Calculated properties

Cu(iPr-amd) adsorbed on Al/Cu-terminated η2-CuAl(001) (axes b < c < a), iPr-amd: N,N'-diisopropylacetamidinate
functional: optB88-vdW//rev-vdW-DF2
remark: the same calculation in rev-vdW-DF2 missed its lab check on binding energies
ΔG_ads (harmonic approximation, 200 °C, 10 Pa): -2.84 eV
ΔG_ads (harmonic approximation, 300 °C, 10 Pa): -2.52 eV
ΔG_ads (harmonic approximation, 400 °C, 10 Pa): -2.21 eV

amorphous 2:1:1 indium-gallium-zinc oxide, O atom (bonded to 2 In, 1 Ga and 1 Zn; 2.71 Å from the defect) at interstitial H (charge -1; as a hydroxyl; nearest metals Ga at 2.4 Å, In at 2.5 Å, Ga at 2.7 Å, Zn at 2.7 Å and In at 2.7 Å)
functional: LAK on r²SCAN geometries
remark: such values missed their lab check; a learned potential made the glass; metals trap two of the electrons, and in HSE06 such forms are almost never as stable as charge +1; includes a lasting rearrangement of the glass
¹⁷O QCC (C_Q): 1.80 MHz

Al(C2H5)3 adsorbed on Al-terminated γ-TiAl(110) precovered with 17.5 Al per nm², lateral cell area: 1.37 nm²
functional: rev-vdW-DF2
shortest bond from adsorbate Al to surface Al: 2.62 Å
nearest-neighbour C_ads–Al_surf distance: 2.14 Å
maximum Al-C bond length within the adsorbate: 2.33 Å
carbon–carbon bond length in the adsorbate: 1.54 Å

α-Al2O3 in R-3c, Hf on Al's site next to Zn on Al's site, charge -1, spin 1/2, about C1 symmetry, nucleus: O with 3 Al at 1.81 to 1.94 Å and 1 Hf at 2.08 Å, 2.08 Å from the atom with the most spin
functional: r²SCAN on HSE06 geometries
¹⁷O quadrupole coupling constant: 2.12 MHz
atomic spin population (Voronoi partitioning): 0.073 electrons

4H-SiC(0001), with one OH on each top Si atom, ordered monolayer of the aminosilane C10H16F9NSi (O-H* + R-SiMe2(NMe2) → O-SiMe2R* + HNMe2, R = 1H,1H,2H,2H-perfluorohexyl), 2.44 molecules per nm², 1 per cell
functional: rev-vdW-DF2
remark: not checked against measurements; on the hexagonally stacked one of this polytype's two terraces
monolayer formation energy per molecule from the uncoated substrate and the vapor (negative values favorable): -0.53 eV
ΔE_rxn per unit area (vs uncoated surface + gas, negative if exothermic): -1.3 eV/nm²

tantalum(III) nitride in P6̄m2, No. 187, WC-type phase, stretched in the [21̄1̄3] direction under uniaxial stress conditions
functional: DFT (r2SCAN)
remark: past the first instability in r2SCAN
relative change in volume ΔV/V_0 under 15% tensile strain: 8.6 %
relative change in volume ΔV/V_0 under 17.5% tensile strain: 9.9 %
relative change in volume ΔV/V_0 under 20% tensile strain: 11.1 %
relative change in volume ΔV/V_0 under 22.5% tensile strain: 12.1 %

glassy Ga₂O₃, Ga atom (neighbours O at 1.91, 1.91, 1.95, 1.96, 1.98 and 2.29 Å; nearest metal Ga at 2.88 Å; 2.48 Å from the defect) at interstitial H (charge +1; as a hydroxyl; nearest metals Ga at 2.4 Å, Ga at 2.5 Å, Ga at 2.5 Å, Ga at 2.6 Å and Ga at 3.0 Å)
functional: DFT (r2SCAN)
remark: such values missed their lab check; a learned potential made the glass
⁷¹Ga quadrupolar coupling constant C_Q: 11.4 MHz
η (EFG): 0.69

reaction CH3* → CH2* + H* on Si-terminated PtSi(011) (axes b < a < c) precovered with 3.8 CH3 per nm², lateral cell area: 1.58 nm²
functional: rev-vdW-DF2
d(C–H) at the transition state for the bond being cleaved: 1.77 Å
abs(ν_imag) at the TS, rigid slab: 686 1/cm
net Bader charge of the adsorbate at the transition state: -0.69 e
zero-point energy correction to the forward activation energy: -0.12 eV

GaAl3P4 in P-43m, Mn on Al's site, an ordered alloy
functional: DFT (r2SCAN)
number of unpaired electrons (q = +1): 3
number of unpaired electrons (q = 0): 4
number of unpaired electrons (q = -1): 5
Mn local moment for q = +1 (PAW sphere): 3.42 Bohr magnetons
Mn local moment for q = 0 (PAW sphere): 3.80 Bohr magnetons
Mn local moment for q = -1 (PAW sphere): 4.18 Bohr magnetons

Al2O3 on Ga-terminated GaAs(001), Ga atom (bonded to 1 O at 1.86 Å, 1 Cl at 2.22 Å and 2 As at 2.41 to 2.42 Å; bonded to the added Cl; 0.8 Å into the GaAs from the interface) at a Ga dangling bond (backed by two As and one O) with added Cl (charge 0; 0.2 Å into the GaAs from the interface) in a stack
functional: PBEsol ΔSCF on HSE06 geometries
remark: atoms' shifts narrowly missed their lab check; one small model of the interface
Ga 2p core-level shift relative to the mean binding energy inside defect-free GaAs: 0.41 eV
Ga 2p core-level shift in the initial-state approximation, relative to the average for atoms inside the GaAs in the absence of the defect: -0.07 eV
screening contribution to the Ga 2p core-level shift, referenced to the average inside the GaAs without the defect: 0.48 eV

Al(N(CH3)2)(Me-amd) adsorbed on Al-terminated NiAl(100), Me-amd: N,N'-dimethylacetamidinate
functional: r²SCAN+rVV10//rev-vdW-DF2
remark: the same calculation in rev-vdW-DF2 missed its lab check
formation energy taking Al(s), CH₄(g), NH₃(g) and H₂(g) as the reference states: 2.63 eV

extra lanthanum atom in amorphous SiOₓ where x = 1.75, averaged over the lowest-energy site in each cell
functional: DD-PBE0 on r²SCAN geometries
remark: not checked against measurements; the glass is a bond-switching model
(3+/+) charge transition level above the VBM: 2.89 eV
(+/0) charge transition level above the VBM: 5.56 eV

ditantalum silicide in I4/mcm, No. 140, unsupported (101) film with a thickness of 0.78 nm, made, 12 atomic layers thick, terminated on each side by Ta 0.34 Å above the next Si plane before relaxation, current in the [010] direction at 300 K
functional: PBEsol on rescaled r²SCAN geometries
remark: not checked against measurements
ballistic conductance per unit width at E − E_F = -0.2 eV: 3.92 G₀/nm
ballistic conductance per unit width at E − E_F = -0.1 eV: 4.02 G₀/nm
ballistic conductance per unit width at E − E_F = +0.1 eV: 3.85 G₀/nm
ballistic conductance per unit width at E − E_F = +0.2 eV: 3.97 G₀/nm

amorphous In-Ga mixed oxide with a molar In-to-Ga ratio of 1:1, O atom (neighbours Ga at 1.90 Å (which has 3 O), In at 2.16 Å (6 O), In at 2.20 Å (5 O); 4.43 Å from the defect) at an O vacancy holding one H (charge 0; as H on metal; the missing O was bonded to 1 In and 2 Ga; nearest metals Ga at 1.8 Å, In at 2.1 Å, Ga at 2.8 Å, In at 3.5 Å and Ga at 3.7 Å)
functional: DFT (r2SCAN)
remark: a learned potential made the glass; it may ionize in a larger cell; this form is never the stable one in HSE06
N_s↑ − N_s↓ in the atom's PAW sphere: 0.007 electrons
p-projected spin density integrated over the atomic PAW sphere: 0.057 electrons

Si₂H₆ adsorbed on the CH₂CHCH₂-precovered (1.7 nm⁻²), Ni/Si-terminated NiSi(111) surface, lateral cell area: 1.16 nm²
functional: rev-vdW-DF2
remark: this method missed its lab check on clean surfaces; an adsorbed state may be short-lived; it may split as it lands; it binds differently on the clean surface
change in adsorption energy relative to the clean surface (positive = weaker binding): -0.03 eV

aqueous cleavage of the Si-Si bond of Si(OH)3-SiH2PH2 (a cluster model of phosphorus-doped silicon) by water, associative mechanism, in pure water, 3 extra water molecules treated explicitly
functional: r²SCAN-D4/SMD//B3LYP-D4
remark: this method missed its lab check; in ωB97M-V/SMD it lies below a neighboring minimum, so is no barrier from that side
Gibbs free energy of the first transition state (Si-O bond formation) relative to the separated reactants at 25 °C: 55.4 kJ/mol
free energy of the third transition state (2 hydrogen transfers) relative to the isolated reactants at 25 °C: 50.0 kJ/mol